First-principles data

formula, theory, enthalpy of formation [eV atom⁻¹]
spinel Cr2HgO4, PBEsol, -1.50